Formula & Space group & System & Method & Surface energy per unit area [J/m^2] \\
\hline
tetragonal HfTa2N & P4/nmm & (0 0 1)-oriented surface & r²SCAN & 2.01 \\